Relaxed structures from a DFT study of HCO adsorbed on Ru(10-15) precovered with 1.8 (Cp) per nm²

They can include metastable forms and reference structures, such as a clean host or a free molecule. Learned potentials proposed many of the starting structures, and made any amorphous part.

A slab (C16H16ORu100), relaxed in rev-vdW-DF2 with the first 50 atoms held:
133
Lattice="14.2115 0 0 -6.4626 11.9131 0 0 0 22.5" pbc="T T F"
Ru 7.378 0.919 6
Ru 6.086 3.301 6
Ru 4.793 5.684 6
Ru 3.501 8.067 6
Ru 2.208 10.449 6
Ru 0.273 0.148 6.134
Ru -1.02 2.53 6.134
Ru -2.312 4.913 6.134
Ru -3.605 7.296 6.134
Ru -4.897 9.678 6.134
Ru 4.793 1.058 6.804
Ru 3.501 3.441 6.804
Ru 2.208 5.824 6.804
Ru 0.916 8.206 6.804
Ru -0.377 10.589 6.804
Ru 11.899 0.287 6.937
Ru 10.607 2.67 6.937
Ru 9.314 5.053 6.937
Ru 8.022 7.435 6.937
Ru 6.729 9.818 6.937
Ru 2.208 1.198 7.607
Ru 0.916 3.581 7.607
Ru -0.377 5.963 7.607
Ru -1.669 8.346 7.607
Ru -2.962 10.729 7.607
Ru 9.314 0.427 7.741
Ru 8.022 2.81 7.741
Ru 6.729 5.192 7.741
Ru 5.437 7.575 7.741
Ru 4.144 9.957 7.741
Ru -0.377 1.338 8.411
Ru -1.669 3.72 8.411
Ru -2.962 6.103 8.411
Ru -4.254 8.485 8.411
Ru -5.547 10.868 8.411
Ru 6.729 0.567 8.544
Ru 5.437 2.949 8.544
Ru 4.144 5.332 8.544
Ru 2.852 7.714 8.544
Ru 1.559 10.097 8.544
Ru 11.25 1.477 9.214
Ru 9.957 3.86 9.214
Ru 8.665 6.242 9.214
Ru 7.372 8.625 9.214
Ru 6.08 11.008 9.214
Ru 4.144 0.706 9.348
Ru 2.852 3.089 9.348
Ru 1.559 5.471 9.348
Ru 0.267 7.854 9.348
Ru -1.026 10.237 9.348
Ru 8.665 1.622 9.984
Ru 7.379 3.994 10.006
Ru 6.082 6.387 10.004
Ru 4.79 8.765 10.018
Ru 3.49 11.151 10.008
Ru 1.573 0.85 10.138
Ru 0.278 3.224 10.121
Ru -1.018 5.618 10.127
Ru -2.306 7.994 10.119
Ru -3.595 10.383 10.136
Ru 6.085 1.76 10.808
Ru 4.784 4.145 10.793
Ru 3.494 6.519 10.785
Ru 2.204 8.907 10.786
Ru 0.909 11.291 10.809
Ru 13.16 1.003 10.924
Ru 11.888 3.363 10.935
Ru 9.306 8.126 10.929
Ru 8.003 10.498 10.931
Ru 10.597 5.743 10.962
Ru 3.492 1.899 11.648
Ru 2.185 4.254 11.635
Ru 0.864 6.636 11.606
Ru -0.399 9.04 11.641
Ru -1.69 11.416 11.648
Ru 7.989 5.874 11.713
Ru 6.701 8.265 11.706
Ru 5.414 10.655 11.723
Ru 10.612 1.091 11.767
Ru 9.285 3.545 11.751
Ru -0.41 4.44 12.308
Ru -1.696 6.764 12.336
Ru -2.966 9.167 12.315
Ru -4.28 11.534 12.322
Ru 0.875 2.018 12.436
Ru 7.981 1.252 12.534
Ru 6.646 3.649 12.476
Ru 5.414 5.989 12.457
Ru 2.791 10.76 12.467
Ru 4.128 8.416 12.556
Ru 11.319 4.573 13.118
Ru 8.748 9.313 13.127
Ru 7.348 11.677 13.09
Ru 5.467 1.439 13.238
Ru 12.571 2.216 13.165
Ru 4.201 3.799 13.228
Ru 2.849 6.152 13.242
Ru 10.011 6.97 13.154
Ru 1.538 8.554 13.246
Ru 0.281 10.972 13.234
C 9.802 2.256 13.306
H 8.94 1.762 14.019
O 10.677 2.816 14.187
H 2.389 1.019 14.736
C 1.324 1.257 14.68
C 0.804 2.583 14.687
C 4.612 7.871 14.742
C 3.947 9.135 14.739
H 1.412 3.484 14.773
H 5.689 7.752 14.846
H 4.46 10.093 14.84
C 0.252 0.319 15.039
C -0.619 2.517 15.05
H 7.63 6.469 15.074
C 3.644 6.824 15.116
C 8.471 7.161 15.079
C 8.36 8.613 15.14
C 2.536 8.925 15.113
C -4.5 9.127 15.146
C 13.26 1.12 15.21
C -3.593 7.969 15.162
C 9.832 6.774 15.294
C 2.359 7.491 15.278
H -2.527 8.042 15.368
H 7.473 9.129 15.513
H -4.187 10.108 15.504
H -1.135 3.323 15.575
H 10.174 5.796 15.63
H -6.019 11.336 15.632
H 12.358 0.762 15.705
H 3.94 5.955 15.707
H 1.974 9.665 15.687
H 1.513 7.045 15.801

A slab (C16H16ORu100), relaxed in rev-vdW-DF2 with the first 50 atoms held:
133
Lattice="14.2115 0 0 -6.4626 11.9131 0 0 0 22.5" pbc="T T F"
Ru 7.378 0.919 6
Ru 6.086 3.301 6
Ru 4.793 5.684 6
Ru 3.501 8.067 6
Ru 2.208 10.449 6
Ru 0.273 0.148 6.134
Ru -1.02 2.53 6.134
Ru -2.312 4.913 6.134
Ru -3.605 7.296 6.134
Ru -4.897 9.678 6.134
Ru 4.793 1.058 6.804
Ru 3.501 3.441 6.804
Ru 2.208 5.824 6.804
Ru 0.916 8.206 6.804
Ru -0.377 10.589 6.804
Ru 11.899 0.287 6.937
Ru 10.607 2.67 6.937
Ru 9.314 5.053 6.937
Ru 8.022 7.435 6.937
Ru 6.729 9.818 6.937
Ru 2.208 1.198 7.607
Ru 0.916 3.581 7.607
Ru -0.377 5.963 7.607
Ru -1.669 8.346 7.607
Ru -2.962 10.729 7.607
Ru 9.314 0.427 7.741
Ru 8.022 2.81 7.741
Ru 6.729 5.192 7.741
Ru 5.437 7.575 7.741
Ru 4.144 9.957 7.741
Ru -0.377 1.338 8.411
Ru -1.669 3.72 8.411
Ru -2.962 6.103 8.411
Ru -4.254 8.485 8.411
Ru -5.547 10.868 8.411
Ru 6.729 0.567 8.544
Ru 5.437 2.949 8.544
Ru 4.144 5.332 8.544
Ru 2.852 7.714 8.544
Ru 1.559 10.097 8.544
Ru 11.25 1.477 9.214
Ru 9.957 3.86 9.214
Ru 8.665 6.242 9.214
Ru 7.372 8.625 9.214
Ru 6.08 11.008 9.214
Ru 4.144 0.706 9.348
Ru 2.852 3.089 9.348
Ru 1.559 5.471 9.348
Ru 0.267 7.854 9.348
Ru -1.026 10.237 9.348
Ru 8.668 1.615 10.022
Ru 7.374 4.003 10.006
Ru 6.094 6.398 10.02
Ru 4.797 8.771 10.011
Ru 3.504 11.146 10.019
Ru 1.565 0.849 10.119
Ru 0.277 3.232 10.137
Ru -1.012 5.622 10.128
Ru -2.315 8 10.117
Ru -3.604 10.377 10.133
Ru 6.077 1.758 10.783
Ru 4.786 4.144 10.797
Ru 3.498 6.522 10.793
Ru 2.2 8.905 10.798
Ru 0.914 11.284 10.783
Ru 13.173 0.971 10.928
Ru 11.873 3.362 10.939
Ru 10.598 5.747 10.932
Ru 8.011 10.515 10.932
Ru 9.305 8.12 10.955
Ru 3.475 1.897 11.631
Ru 2.196 4.261 11.648
Ru 0.888 6.653 11.644
Ru -0.406 9.032 11.631
Ru -1.726 11.405 11.607
Ru 10.587 1.119 11.719
Ru 9.294 3.492 11.701
Ru 7.997 5.867 11.716
Ru 6.68 8.231 11.785
Ru 5.393 10.633 11.819
Ru -0.423 4.436 12.316
Ru -1.68 6.809 12.313
Ru -3.011 9.185 12.342
Ru -4.251 11.522 12.33
Ru 0.886 2.072 12.405
Ru 6.673 3.653 12.457
Ru 5.38 5.985 12.471
Ru 4.053 8.373 12.477
Ru 2.795 10.746 12.473
Ru 8.009 1.252 12.557
Ru 12.564 2.209 13.12
Ru 11.3 4.634 13.138
Ru 10.019 6.963 13.149
Ru 8.716 9.365 13.075
Ru 7.362 11.681 13.116
Ru 5.424 1.421 13.245
Ru 4.183 3.832 13.23
Ru 2.889 6.178 13.229
Ru 1.589 8.543 13.228
Ru 0.245 10.917 13.24
O 6.811 8.932 13.839
C 6.13 10.139 13.751
C 0.856 2.429 14.605
H 5.498 10.288 14.648
C 8.505 0.655 14.745
C 1.273 1.055 14.7
C 7.855 1.927 14.739
H 9.584 0.523 14.844
H 2.318 0.738 14.753
H 8.382 2.873 14.848
H 1.539 3.266 14.772
C -0.582 2.475 14.977
H 8.313 5.103 15.048
C 0.159 0.234 15.137
C 6.44 1.738 15.113
C 9.331 5.488 15.077
C 1.06 11.537 15.122
C 13.218 1.111 15.228
C 10.537 4.676 15.161
C -2.564 5.599 15.165
C -3.12 6.961 15.178
C 6.247 0.306 15.281
C 9.662 6.864 15.276
H -2.532 7.848 15.407
H -1.012 3.322 15.514
H 10.549 3.652 15.54
H -1.553 5.386 15.509
H 8.962 7.644 15.577
H 12.289 0.825 15.721
H 5.893 2.485 15.693
H 1.342 10.654 15.701
H 8.021 11.225 15.708
H -1.068 11.783 15.802

A slab (C16H16ORu100), relaxed in rev-vdW-DF2 with the first 50 atoms held:
133
Lattice="14.2115 0 0 -6.4626 11.9131 0 0 0 22.5" pbc="T T F"
Ru 7.378 0.919 6
Ru 6.086 3.301 6
Ru 4.793 5.684 6
Ru 3.501 8.067 6
Ru 2.208 10.449 6
Ru 0.273 0.148 6.134
Ru -1.02 2.53 6.134
Ru -2.312 4.913 6.134
Ru -3.605 7.296 6.134
Ru -4.897 9.678 6.134
Ru 4.793 1.058 6.804
Ru 3.501 3.441 6.804
Ru 2.208 5.824 6.804
Ru 0.916 8.206 6.804
Ru -0.377 10.589 6.804
Ru 11.899 0.287 6.937
Ru 10.607 2.67 6.937
Ru 9.314 5.053 6.937
Ru 8.022 7.435 6.937
Ru 6.729 9.818 6.937
Ru 2.208 1.198 7.607
Ru 0.916 3.581 7.607
Ru -0.377 5.963 7.607
Ru -1.669 8.346 7.607
Ru -2.962 10.729 7.607
Ru 9.314 0.427 7.741
Ru 8.022 2.81 7.741
Ru 6.729 5.192 7.741
Ru 5.437 7.575 7.741
Ru 4.144 9.957 7.741
Ru -0.377 1.338 8.411
Ru -1.669 3.72 8.411
Ru -2.962 6.103 8.411
Ru -4.254 8.485 8.411
Ru -5.547 10.868 8.411
Ru 6.729 0.567 8.544
Ru 5.437 2.949 8.544
Ru 4.144 5.332 8.544
Ru 2.852 7.714 8.544
Ru 1.559 10.097 8.544
Ru 11.25 1.477 9.214
Ru 9.957 3.86 9.214
Ru 8.665 6.242 9.214
Ru 7.372 8.625 9.214
Ru 6.08 11.008 9.214
Ru 4.144 0.706 9.348
Ru 2.852 3.089 9.348
Ru 1.559 5.471 9.348
Ru 0.267 7.854 9.348
Ru -1.026 10.237 9.348
Ru 8.666 1.616 9.982
Ru 7.37 3.992 10.006
Ru 6.083 6.388 10.014
Ru 4.794 8.769 10.008
Ru 3.492 11.153 10
Ru 1.568 0.855 10.137
Ru 0.273 3.222 10.119
Ru -1.009 5.617 10.131
Ru -2.303 8.001 10.121
Ru -3.597 10.383 10.127
Ru 6.078 1.754 10.807
Ru 4.785 4.142 10.786
Ru 3.49 6.524 10.786
Ru 2.205 8.903 10.794
Ru 0.913 11.289 10.81
Ru 13.16 0.998 10.925
Ru 11.889 3.363 10.93
Ru 10.597 5.729 10.935
Ru 9.304 8.129 10.916
Ru 7.996 10.504 10.918
Ru 3.483 1.895 11.646
Ru 2.161 4.244 11.613
Ru 0.886 6.645 11.637
Ru 9.282 3.549 11.747
Ru 7.996 5.88 11.707
Ru 6.706 8.258 11.723
Ru -0.39 9.044 11.659
Ru 5.403 10.65 11.739
Ru -1.696 11.422 11.651
Ru 10.611 1.088 11.765
Ru -0.411 4.436 12.309
Ru -1.697 6.75 12.326
Ru -4.294 11.556 12.308
Ru 0.868 2.008 12.444
Ru -2.974 9.139 12.371
Ru 7.981 1.249 12.533
Ru 6.67 3.624 12.46
Ru 4.098 8.426 12.456
Ru 2.801 10.727 12.479
Ru 5.431 6.034 12.551
Ru 11.31 4.566 13.113
Ru 9.98 6.953 13.109
Ru 8.733 9.338 13.117
Ru 7.341 11.673 13.091
Ru 5.47 1.405 13.233
Ru 12.555 2.217 13.164
Ru 2.845 6.175 13.246
Ru 1.58 8.589 13.227
Ru 0.314 10.959 13.242
C 9.795 2.246 13.298
Ru 4.16 3.788 13.254
H 8.938 1.743 14.016
O 10.664 2.813 14.178
C -2.914 8.997 14.61
C 1.263 1.309 14.691
C 0.73 2.629 14.704
C 5.96 5.536 14.726
C 5.238 6.77 14.736
H 2.331 1.089 14.758
H 1.324 3.539 14.762
H 7.045 5.466 14.818
H 5.707 7.751 14.825
H -1.951 9.461 14.849
C -3.161 7.577 14.943
C -4.179 9.698 14.903
C 0.191 0.36 15.045
C -0.689 2.554 15.067
C 5.038 4.449 15.109
C 3.842 6.5 15.119
C 13.196 1.156 15.214
H -2.363 6.891 15.236
H -4.189 10.746 15.194
C 3.731 5.058 15.289
C 9.669 7.415 15.285
C 9.034 8.73 15.263
H -1.219 3.361 15.575
H -6.09 11.383 15.649
H 12.288 0.786 15.689
H 5.377 3.583 15.683
H 3.26 7.214 15.707
H 2.924 4.586 15.85
H 9.243 6.545 15.788
H 8.094 8.946 15.774

A slab (C16H16ORu100), relaxed in rev-vdW-DF2 with the first 50 atoms held:
133
Lattice="14.2115 0 0 -6.4626 11.9131 0 0 0 22.5" pbc="T T F"
Ru 7.378 0.919 6
Ru 6.086 3.301 6
Ru 4.793 5.684 6
Ru 3.501 8.067 6
Ru 2.208 10.449 6
Ru 0.273 0.148 6.134
Ru -1.02 2.53 6.134
Ru -2.312 4.913 6.134
Ru -3.605 7.296 6.134
Ru -4.897 9.678 6.134
Ru 4.793 1.058 6.804
Ru 3.501 3.441 6.804
Ru 2.208 5.824 6.804
Ru 0.916 8.206 6.804
Ru -0.377 10.589 6.804
Ru 11.899 0.287 6.937
Ru 10.607 2.67 6.937
Ru 9.314 5.053 6.937
Ru 8.022 7.435 6.937
Ru 6.729 9.818 6.937
Ru 2.208 1.198 7.607
Ru 0.916 3.581 7.607
Ru -0.377 5.963 7.607
Ru -1.669 8.346 7.607
Ru -2.962 10.729 7.607
Ru 9.314 0.427 7.741
Ru 8.022 2.81 7.741
Ru 6.729 5.192 7.741
Ru 5.437 7.575 7.741
Ru 4.144 9.957 7.741
Ru -0.377 1.338 8.411
Ru -1.669 3.72 8.411
Ru -2.962 6.103 8.411
Ru -4.254 8.485 8.411
Ru -5.547 10.868 8.411
Ru 6.729 0.567 8.544
Ru 5.437 2.949 8.544
Ru 4.144 5.332 8.544
Ru 2.852 7.714 8.544
Ru 1.559 10.097 8.544
Ru 11.25 1.477 9.214
Ru 9.957 3.86 9.214
Ru 8.665 6.242 9.214
Ru 7.372 8.625 9.214
Ru 6.08 11.008 9.214
Ru 4.144 0.706 9.348
Ru 2.852 3.089 9.348
Ru 1.559 5.471 9.348
Ru 0.267 7.854 9.348
Ru -1.026 10.237 9.348
Ru 8.67 1.62 10.024
Ru 7.38 4.002 10.003
Ru 6.088 6.386 10.02
Ru 4.791 8.763 10.019
Ru 3.5 11.155 10.009
Ru 1.563 0.852 10.123
Ru 0.283 3.223 10.125
Ru -1.019 5.622 10.118
Ru -2.312 8 10.131
Ru -3.606 10.377 10.116
Ru 6.08 1.758 10.78
Ru 4.788 4.149 10.774
Ru 3.477 6.513 10.815
Ru 2.208 8.908 10.782
Ru 0.914 11.288 10.781
Ru 13.185 0.979 10.947
Ru 11.885 3.38 10.938
Ru 10.58 5.748 10.91
Ru 9.294 8.133 10.946
Ru 8.015 10.511 10.933
Ru 3.469 1.886 11.641
Ru 2.186 4.271 11.633
Ru 0.895 6.651 11.625
Ru -0.412 9.025 11.636
Ru -1.716 11.399 11.613
Ru 10.609 1.12 11.698
Ru 9.309 3.509 11.715
Ru 8.016 5.878 11.729
Ru 6.696 8.251 11.72
Ru 5.4 10.653 11.711
Ru 0.849 2.022 12.344
Ru -0.391 4.412 12.315
Ru -1.711 6.79 12.341
Ru -3.006 9.157 12.336
Ru -4.255 11.566 12.314
Ru 6.667 3.663 12.452
Ru 5.415 6.006 12.461
Ru 4.117 8.409 12.466
Ru 2.831 10.742 12.456
Ru 8.013 1.268 12.552
Ru 12.592 2.237 13.119
Ru 10.016 6.941 13.088
Ru 8.723 9.367 13.149
Ru 7.435 11.711 13.145
Ru 5.432 1.425 13.236
Ru 4.205 3.788 13.198
Ru 11.322 4.542 13.163
Ru 1.569 8.623 13.229
Ru 0.283 10.93 13.243
Ru 2.892 6.174 13.443
C 8.53 0.781 14.733
C 7.831 2.024 14.73
H 9.613 0.696 14.845
H 8.319 2.996 14.82
C 11.452 3.698 14.925
H 0.263 5.744 14.895
H 5.962 9.305 15.016
C 6.423 1.782 15.098
O 12.009 2.55 15.103
C 1.315 5.953 15.084
C 6.902 9.848 15.092
C 1.122 11.621 15.095
C 6.278 0.339 15.249
C 1.905 7.272 15.161
C 8.195 9.239 15.24
C -5.052 10.308 15.199
C 7.015 11.277 15.219
C -5.788 11.58 15.196
C 2.334 4.991 15.328
H 1.326 8.207 15.345
H 2.187 3.913 15.361
H 12.675 0.032 15.531
H 1.118 0.615 15.498
C 3.309 7.089 15.468
H -4.005 10.221 15.484
C 3.567 5.69 15.564
H 8.365 8.213 15.565
H 5.857 2.5 15.696
H 4.024 7.887 15.65
H 1.438 10.766 15.698
H 11 4.144 15.844
H 4.523 5.241 15.825
H -1.013 11.787 15.783
